Simulation summary

rhombohedral vanadium(II) oxide (R3̄m) by DFT-HSE06 (remark: doubtful: it includes the strain energy of another functional's geometry) => E_f -1.71 eV per atom; vs measured: VO (Fm-3m): formation enthalpy = -432 kJ/mol (298 K)
tetragonal BaPd₂Sn₂ (P4/nmm) by DFT-PBEsol => E_f -0.75 eV per atom
orthorhombic Co₃Ni₃Cu₁₀ (Cmmm) by DFT-PBEsol => E_f 0.13 eV per atom
tetragonal Ti₄NbCo₅ (P4/mmm) by DFT-PBEsol => E_f -0.36 eV per atom
tetragonal Sc₁₀Ag₈TlCd (I4/mmm) by DFT-PBEsol => E_f -0.31 eV per atom
tetragonal Co₄Al₃SiGe₄ (I4̄2m) by DFT-r2SCAN => E_f -0.18 eV per atom
orthorhombic BaAgSi (Immm) by PET-OMat-S (machine-learned potential) => E_f -0.33 eV per atom
monoclinic Nb₃WMo₂ (Cm) by PET-OMat-S (machine-learned potential) => E_f -0.08 eV per atom
rhombohedral ScGa₃Al₃N₇ (R3m) by DFT-PBEsol => E_f -0.90 eV per atom
cubic K₂SBr₆ (Fm3̄m) by WC => E_f -0.95 eV per atom
tetragonal Zn₂SnS₄ (P4̄2m) by DFT-HSE06 => E_f -0.68 eV per atom
orthorhombic ordered AgZn₂Al₀.₅Ga₀.₅Se₄ (Amm2) by DFT (LDA) (remark: doubtful: it includes the strain energy of another functional's geometry) => E_f -0.55 eV per atom
monoclinic HfNbS₂Te₂ (P2/m) by r²SCAN+D3(BJ) => E_f -1.14 eV per atom
monoclinic Hf₂TiSe₄Te₂ (C2/m), isolated sheet, 1-layer slab by HSE06+D3(BJ) (remark: doubtful: it includes the strain energy of another functional's geometry) => E_f -1.07 eV per atom
orthorhombic W₂NiB₂ (Immm) by DFT-HSE06 (remark: doubtful: it includes the strain energy of another functional's geometry) => E_f -0.45 eV per atom
tetragonal FePtPdNi (I4̄m2) by BEEF-vdW (remark: doubtful: it includes the strain energy of another functional's geometry) => E_f -0.10 eV per atom
trigonal Hf₆CN (P312) by DFT-r2SCAN => E_f -0.81 eV per atom
orthorhombic ordered Al₀.₇₅Ga₀.₂₅Sb₀.₅As₀.₅ (Cmm2) by PET-MAD-S 1.6 (machine-learned potential) => E_f -0.38 eV per atom
PdSnSe2 (R-3m) by SCAN+rVV10 (remark: doubtful: it includes the strain energy of another functional's geometry) => E_f -0.28 eV per atom
Li4AgCu (Amm2) by DFT (LDA) (remark: doubtful: it includes the strain energy of another functional's geometry) => E_f -0.06 eV per atom
monoclinic Zr₃InC (C2/m) by DFT-HSE06 (remark: doubtful: it includes the strain energy of another functional's geometry) => E_f -0.63 eV per atom
hexagonal Sr₃PdSn₃Bi₂ (P6̄2m) by DFT-r2SCAN => E_f -0.72 eV per atom
In3BAs2Sb2 (Cm) by DFT-PBEsol => E_f 0.06 eV per atom
orthorhombic B₄AlSbP₂As₂ (Imm2) by SCAN (remark: doubtful: it includes the strain energy of another functional's geometry) => E_f -0.07 eV per atom
RaCuB2O5 (C2) by DFT-PBEsol => E_f -2.20 eV per atom
rhombohedral tantalum(IV) selenide (R3̄m) by rVV10 => E_f -0.71 eV per atom
orthorhombic SrPtZn (Pnma) by r²SCAN+SOC => E_f -0.73 eV per atom
monoclinic ordered In₀.₂Al₀.₈P (Cm) by AM05 (remark: doubtful: it includes the strain energy of another functional's geometry) => E_f -0.46 eV per atom
tetragonal KNa₂VSe₄ (I4̄2m) by BEEF-vdW (remark: doubtful: it includes the strain energy of another functional's geometry) => E_f -0.97 eV per atom
MgSn2As2 (R-3m) by DFT-PBEsol => E_f -0.25 eV per atom
tetragonal Ta₅W₄Al (P4/mmm) by DFT-PBEsol => E_f -0.11 eV per atom
tetragonal Hf₅C₄N (I4/m) by DFT-r2SCAN => E_f -1.35 eV per atom